Computed values

amorphous InGaZnO4 of low density (5.53 g/cm³), Zn atom (bonded to 4 O; 3.61 Å from the defect) at an O vacancy (charge +2; the missing O was bonded to 2 In and 1 Ga; nearest metals In at 2.1 Å, In at 2.5 Å, Ga at 2.6 Å, Ga at 3.2 Å and Zn at 3.6 Å) by r2SCAN meta-GGA (remark: such values missed their lab check; a learned potential made the glass; includes a lasting rearrangement of the glass) => C_Q(⁶⁷Zn) -12.7 MHz, η_Q 0.62